When MgSnTeO6 (space group P321) (at 300 kelvin) is calculated with DFT (r2SCAN), the cubic-to-harmonic force ratio in percent at classical thermal displacements is 13, the percentage of the inverse lifetime of heat-carrying phonons due to four-phonon collisions is 2 and the tunnelling contribution as a percentage of thermal conductivity is 4.
We ran DFT (r2SCAN) on CuPS3 (space group P42/mnm) (at 600 kelvin) and found that its median mean free path of heat-carrying phonons is 37 nm, its v_median of heat-carrying phonons is 2.2 km s⁻¹ and its median heat-carrier lifetime is 13 ps.